Calculated properties

Within PBE0, TaPbSe2 in P-6m2 is found to have a magnetization M of 0.05 Bohr magnetons per atom.